Calculated properties

crystal, system, functional, remark, In 3d core-level binding energy shift relative to the In average in the defect-free film [eV]
amorphous indium gallium zinc oxide with an atomic ratio of In:Ga:Zn = 1:2:1, "In atom (with a share of the trapped electrons; neighbours O at 2.11, 2.19, 2.34 and 2.43 Å; H at 2.22 Å; nearest metal Ga at 2.60 Å; 2.13 Å from the defect) at an O vacancy holding one H (charge -1; as H on metal; the missing O was bonded to 1 In, 1 Ga and 1 Zn; nearest metals Ga at 1.7 Å, In at 2.1 Å, Zn at 2.5 Å, Ga at 2.9 Å and Ga at 3.1 Å)", r²SCAN ΔSCF, "not checked against measurements; a learned potential made the glass; it may ionize in a larger cell; metals trap two of the electrons, and in HSE06 such forms are almost never as stable as charge +1; without the cell's charged background, about 0.2 eV higher per unit of positive charge", -0.60